crystal	space group	theory	enthalpy of formation [eV/atom]
Ba4O3	P-43m	HSE06 hybrid DFT	-2.1